crystal & space group & system & theory & remark & result \\
\hline
Si(110) slab with H atoms on the remaining surface sites & - & band of the Si-H stretch of SiH bonded to three Si (2 modes per cell) at the reacting site after the step SiH2Cl2(g) → SiH2Cl* + Cl* (at two bonded surface atoms (bare Si and bare Ge)), 1.3 nm² cell & rev-vdW-DF2 & the product may have lower forms & intensity-weighted band center in the harmonic approximation 2106 cm⁻¹ \\
3C-SiC & - & (B_C–B_Si) defect complex, 3C polytype, charge +1, C3v symmetry, local vibrational mode: the 2nd highest of 2, mostly of atoms other than the defect's B and B, 2-fold degenerate, in a phonon gap & RPBE at r2SCAN's lattice & its lab check passed, but had no case like this; may depend on the cell's size and k-points & vibrational frequency in the harmonic approximation 664 cm⁻¹ \\
alpha-quartz SiO2 & P3221 & (C_O–K_i) defect complex, in its lowest form at each charge & r²SCAN & the supercell may bias an open shell's anisotropy; depends on the cell's size; not checked against measurements & strain derivative of the defect formation energy, dE_f/dε, for biaxial tension in the (001) plane, q = +1, EF at the VBM -190 meV/%; rate of change of the formation energy with uniaxial-stress tensile strain along [100], q = +1, Fermi energy at the valence band edge, lowest value over orientations -120 meV/%; upper limit over orientations of the formation energy vs. tensile strain slope, uniaxial stress along [100], charge +1, Fermi energy at the valence band edge -56 meV/% \\
hexagonal GaN & - & (Al_Ga–Be_Ga) defect complex, charge 0, spin 1/2, about Cs symmetry & HSE06 & - & summed spin population Σρ(Al) 0.00 electrons; summed spin population Σρ(Be) 0.01 electrons; summed spin population Σρ(Ga) -0.01 electrons; summed spin population Σρ(N) 1.00 electrons \\
bare α-Al2O3(0001) & - & reaction Zr(NEtMe)4 → Zr(NEtMe)3* + NEtMe* (dissociative adsorption), 1.37 nm² cell & RPBE//r2SCAN+rVV10 & r2SCAN+rVV10 missed its lab check on barriers & reaction barrier with respect to the adsorbed initial state 0.59 eV; ΔE‡ relative to separated reactants -1.97 eV; energy barrier in the reverse direction 0.15 eV \\
Si2Cl6* → 2 SiCl3* at the Si-terminated Mo3Si(110) surface covered beforehand by 3.0 PF3 per square nanometre & - & 1.35 nm² cell & RPBE//rev-vdW-DF2 & the layer rearranges into a higher form than its reference, and a lower one may exist; any barrier to entering the layer is left out; only an estimate, as no saddle converged & ETS − E(gas-phase reactant) 2.93 eV \\
bare Ta(110) & - & surface Ta atom (bonded to 10 Ta, and to C and O of the adsorbate; 0.1 Å above the adsorbate-free surface's top heavy atom) beside intact adsorbed acetic acid, coverage 0.81 per nm² & PBEsol ΔSCF on r2SCAN+rVV10 geometries & at best metastable, as a reacted form is lower & Ta 4f7/2 core-level binding energy relative to EF (calibrated against one experimental peak) 22.13 eV; binding energy offset of the tantalum 4f7/2 photoemission peak from the substrate's own peak 0.57 eV \\
bare Cu(100) slab & - & O atom (bonded to 4 Cu of the surface) of reacted N2O (split into N2 (on Cu) and O (on Cu)), coverage 0.99 per nm² & r2SCAN ΔSCF on r2SCAN+rVV10 geometries & not checked against measurements; other products may be lower & O 1s binding energy shift relative to O bonded to N in gas-phase N2O (work function of the adsorbate-free surface added) -7.95 eV; O 1s BE shift, initial-state part (adsorbate-free surface WF added, reference: O bonded to N in gas-phase N2O) -2.41 eV; electronic relaxation part of the work-function-corrected oxygen 1s XPS shift vs. O attached to N in N2O vapour (Φ of the adsorbate-free surface added) -5.54 eV \\
amorphous 1:3:2 indium-gallium-zinc oxide & - & Ga atom (bonded to 4 O; 3.63 Å from the defect) at an O vacancy holding two H (charge 0; as two H on metals; the missing O was bonded to 1 Ga and 3 Zn; nearest metals Zn at 1.7 Å, Zn at 2.0 Å, Ga at 2.3 Å, Zn at 2.9 Å and Ga at 3.2 Å) & r²SCAN & such values missed their lab check; a learned potential made the glass; the sign means little, as η is near 1 & ⁷¹Ga quadrupole coupling constant (C_Q) -20.4 MHz; asymmetry parameter η of the electric field gradient tensor 0.99 \\
intragranular diffusion of Re in bulk Ir & - & - & PBEsol & the same calculation in r2SCAN missed its lab check; not relaxed in its magnetic state & ΔE(Re_Ir–V_Ir) vs. the lowest-energy Re configuration there 1.86 eV \\
the gas-phase oxidative addition RuCl2(CO)2 + N2H4 → Ru(NH2)2Cl2(CO)2 & - & - & transition-state theory with Eckart tunneling on ωB97M-V//ωB97X-D3(BJ) & this method missed its lab check on rates; spin-contaminated; may be far slower at low pressure; the pair may be trapped as a complex & log10 rate constant (cm3 molecule-1 s-1, 100 °C, high-P limit) -20.6; log10 rate constant (cm3 molecule-1 s-1, 200 °C, high-P limit) -19.3; log10 rate constant (cm3 molecule-1 s-1, 300 °C, high-P limit) -18.4; log10 rate constant (cm3 molecule-1 s-1, 400 °C, high-P limit) -17.7 \\
ZrSiO4 & I41/amd & N on O's site next to a vacancy of O, charge 0, spin 1/2, about Cs symmetry, nucleus: Zr with 6 O at 2.07 to 2.27 Å and 1 N at 2.12 Å, 3.06 Å from the atom with the most spin & r2SCAN on HSE06 geometries & this charge is never the stable one; the isotropic part lacks core polarization; in a test radical the isotropic part was over 25% off the all-electron value & ⁹¹Zr dipolar hyperfine term T (A∥ = a_iso + 2T) -2.00 MHz \\
adsorbate-free Pt(111) surface & - & ordered monolayer of the thiol C2H6S (R-SH → RS* + ½ H2, R = ethyl), 3.75 molecules per nm², 1 per cell & rev-vdW-DF2 & - & average number of bonds formed with the substrate 3 per molecule; mean S_ads–Pt_surf bond length 2.52 Å \\
substrate-free ZrO2 film with a thickness of 5 cation layers, cut parallel to the (111) plane of the polar Pca21 crystal & - & polar axis c, with 4 × (O added as a peroxide) on each face per 46 Å² cell & LDA on r2SCAN+rVV10 geometries & not checked against measurements; includes the effect of the field from its faces' net charge & ΔE_rxn for bare film + O2 → surface peroxide, per O added (negative if exothermic) 0.028 eV \\
a bilayer of GaSe-type Ga2SSe (Se-Ga-Ga-S from the bottom) on ZrS2 in AbC BccB stacking & - & sites lettered from the bottom, anions in capitals, strained to a common lattice & optB86b-vdW & not checked against measurements & out-of-plane potential difference (top minus bottom, in vacuum) -181.8 mV; interlayer shear mode (SM) frequency for rigid layers 13.1 cm⁻¹; LB mode frequency (rigid-layer approximation) 33.2 cm⁻¹ \\
16-formula-unit rock-salt MgO supercell with 1 Sc_Mg and 1 N_O & - & lowest arrangement found, stress-free, space group I4mm, pseudocubic axes a ≤ b ≤ c & PBEsol & the same calculation in PBEsol on the r2SCAN+rVV10 structure missed its lab check & optical dielectric constant ε_opt (E ∥ a) 3.40; b-axis optical permittivity 3.40; high-frequency dielectric constant along c 3.52 \\